Compound	Space group	Theory	Result
YCuSnTeSe<sub>2</sub>	Cmcm	r2SCAN+rVV10	hole effective mass along a 0.22 m0; hole effective mass along [001] 0.91 m0; hole effective mass along the b axis 1.4 m0
C13H17BrN2O	P21	r2SCAN+rVV10	hole effective mass along the b axis 10 m0; hole effective mass at 3 degrees from the crystallographic a direction 12 m0
CsSb<sub>2</sub>F<sub>7</sub>	C2/c	r2SCAN	hole effective mass along [001] 2.3 m0; hole effective mass along the b axis 2.7 m0; hole effective mass along a 8.2 m0
KSeF6	No. 166	r2SCAN	hole effective mass in the ab plane 24 m0